Computed values

Compound, Theory, Remark, "Adsorption energy, with more negative values meaning stronger binding [eV]", Reaction energy of formation from gaseous H2O and gaseous H2 [eV]
O2 surface species on a Ni2Al3(10-11) slab with aluminum termination, r2SCAN+rVV10//rev-vdW-DF2, "the same calculation in rev-vdW-DF2 missed its lab check; some starts fell apart, so it may be short-lived", -3.88, 1.08